When Zr2Ti3Ni2 in C2/m is calculated with DFT (PBEsol) (remark: without LO-TO splitting), the highest optical phonon frequency at Γ is 292 cm-1.